First-principles data

* BaCsI3 in Pnma, orthorhombic, species: H2O: r2SCAN+rVV10 −ΔE_rxn for H2O uptake 0.90 eV per molecule, first-step H2O uptake by mass 2.8 %